{"compound": "GeSi3O8", "space_group": "Cmmm", "system": "-3% biaxial strain in the (010) plane", "method": "PET-MAD-S 1.6 (machine-learned potential)", "energy difference ΔE with respect to the unstrained lattice [meV/atom]": 41.06, "average in-plane stress (tensile positive) [GPa]": -28.70}
{"compound": "C54-TiSi2", "system": "-0.75% uniaxial strain parallel to [100]", "method": "MACE-MPA-0 (machine-learned potential)", "energy difference ΔE with respect to the unstrained lattice [meV/atom]": 0.540, "uniaxial stress σ (positive in tension) [GPa]": -1.708}
{"compound": "MoSeTe", "space_group": "P63mc, No. 186", "system": "+0.5% isotropic strain within the (0001) plane", "method": "PBE+D3(BJ)", "energy difference ΔE with respect to the unstrained lattice [meV/atom]": 0.547, "average in-plane stress (tensile positive) [GPa]": 0.916}
{"compound": "CoPt2Ni", "space_group": "Cm", "system": "-1.5% uniaxial strain along [100], other dimensions held", "method": "EAM (force field)", "energy difference ΔE with respect to the unstrained lattice [meV/atom]": 3.073, "uniaxial stress σ (positive in tension) [GPa]": -5.192}
{"compound": "YTe", "space_group": "P-6m2, No. 187", "system": "+0.75% isotropic strain within the (0001) plane", "method": "MACE-MPA-0 (machine-learned potential)", "energy difference ΔE with respect to the unstrained lattice [meV/atom]": 1.165, "average in-plane stress (tensile positive) [GPa]": 0.840}
{"compound": "KLaRu2O6", "space_group": "Amm2, No. 38", "system": "(001)-plane biaxial strain: +4.5%, cell clamped out of plane", "method": "DFT-PBEsol", "energy difference ΔE with respect to the unstrained lattice [meV/atom]": 63.17, "average in-plane stress (tensile positive) [GPa]": 16.89}
{"compound": "SiO2", "space_group": "I41/amd, No. 141", "system": "+3% isotropic strain within the (100) plane", "method": "SevenNet-0 (machine-learned potential)", "energy difference ΔE with respect to the unstrained lattice [meV/atom]": 17.44, "average in-plane stress (tensile positive) [GPa]": 9.916}
{"compound": "zinc-blende ZnTe", "system": "+1.5% isotropic strain within the (110) plane", "method": "DFT-PBE", "energy difference ΔE with respect to the unstrained lattice [meV/atom]": 3.339, "average in-plane stress (tensile positive) [GPa]": 1.268}